optB88-vdW//rev-vdW-DF2 predicts that decomposition of adsorbed Al(CH$_3$)$_3$ to adsorbed Al(CH$_3$)$_2$ and adsorbed CH$_3$ on Mo(110) with 5.3 preadsorbed Cl atoms per nm² (periodic surface cell of 1.12 square nanometres) (remark: the same calculation in rev-vdW-DF2 missed its lab check on clean surfaces' barriers; an adsorbed state may be short-lived; the layer rearranges into a higher form than its reference, and a lower one may exist) has an activation energy from the adsorbed reactant of 0.13 eV.
rev-vdW-DF2 predicts that the reaction Ir(hfac)(CO)2* → Ir(CO)2* + hfac* on Ir(111) precovered with 11.2 Al per nm² (1.61 nm² cell, hfac: hexafluoroacetylacetonate) (remark: this method missed its lab check on clean surfaces' barriers; the surface itself rearranges; it may split as it lands; the search may have missed a lower arrangement of the layer; the saddle is mainly another motion than the bond's breaking; further bonds break past the saddle) has an activation energy from the adsorbed reactant of 0.19 eV.